Formula	System	Theory	Remark	Enthalpy at 298 K with respect to the infinitely separated reactants [kJ/mol]
prereaction complex for gas-phase formation of Nb(HCOO)I<sub>4</sub> and HI from NbI<sub>5</sub> and HCOOH by protonolysis	multiplicity: singlet	PW6B95-D3(BJ)//ωB97X-D3(BJ)	not checked against measurements	-62.5
reactant complex of the gas-phase ligand exchange Mo(CH2CHCH2)Cp(CO)2 + AlCl3 → Mo(CH2CHCH2)Cl(CO)2 + AlCpCl2	multiplicity: singlet	PW6B95-D3(BJ)//ωB97X-D3(BJ)	not checked against measurements	-105.5
reactant complex of the gas-phase reaction Hf(CH3)2Cp2 + Si(O)(OSiH3)2 → Hf(OSi(OSiH3)2(cyclo[CHCHCHCHCH]))(CH3)2Cp	singlet; second reactant: a molecular model of a silanone, which is an Si=O; surface modeled: silica	PW6B95-D3(BJ)//ωB97X-D3(BJ)	not checked against measurements	-44.8
product complex of the gas-phase reaction Al(CH3CH(CH3)O)(CH3)2 + Si(OH)(NH2)3 → Al(OSi(NH2)3)(CH3)2 + CH3CH(CH3)OH	singlet; second reactant: a molecular model of a silanol on nitride; surface modeled: silicon nitride	r2SCAN-D4//ωB97X-D3(BJ)	not checked against measurements	-154.1
product complex of the gas-phase protolysis CoCp(CO)2 + HI → CoI(CO)2 + CpH	multiplicity: singlet	r2SCAN-D4//ωB97X-D3(BJ)	not checked against measurements	-27.4
reactant complex of the gas-phase reaction Mo(N(CH3)2)4 + HOSiH2OSiH2OH → Mo(OSiH2OSiH2OH)(N(CH3)2)3 + HN(CH3)2	singlet; second reactant: a molecular model of a pair of neighbouring silanols; surface modeled: silica	PW6B95-D3(BJ)//ωB97X-D3(BJ)	not checked against measurements	-55.4
the reactant complex of the gas-phase oxidative addition MoCp(CO)(NO) + CH3CH2I → Mo(C2H5)CpI(CO)(NO)	singlet	ωB97M-V//ωB97X-D3(BJ) (ωB97X-V for some structures)	not checked against measurements	-118.7
intermediate of the gas-phase ligand exchange Rh(acac)(cod) + BH3 → RhH(cod) + BH2OC(CH3)(CHC(CH3)(O))	singlet, with both the old and the new bonds; acac: acetylacetonate, cod: 1,5-cyclooctadiene	r2SCAN-D4//ωB97X-D3(BJ)	not checked against measurements	-85.9
the product complex of the gas-phase ligand exchange WF6 + Al(N(CH3)2)3 → W(N(CH3)2)F5 + Al(N(CH3)2)2F	singlet	ωB97M-V//ωB97X-D3(BJ)	not checked against measurements	-154.5
product complex for the gas-phase ligand-exchange reaction VOCl<sub>3</sub> + Al(CH<sub>3</sub>)<sub>3</sub> → VO(CH<sub>3</sub>)Cl<sub>2</sub> + Al(CH<sub>3</sub>)<sub>2</sub>Cl	multiplicity: singlet	PW6B95-D3(BJ)//ωB97X-D3(BJ)	not checked against measurements	-117.7
reactant complex of the gas-phase ligand exchange Ni(CH2CHCH2)Cp + AlH3 → NiH(CH2CHCH2) + AlH2Cp	multiplicity: singlet	ωB97M-V//ωB97X-D3(BJ)	not checked against measurements	-43.3
the reactant complex of the gas-phase reaction Al(CH3)3 + HOSiH2OSiH2OH → Al(OSiH2OSiH2OH)(CH3)2 + CH4	singlet; second reactant: a molecular model of a pair of neighbouring silanols; surface modeled: silica	PW6B95-D3(BJ)//ωB97X-D3(BJ)	not checked against measurements	-77.6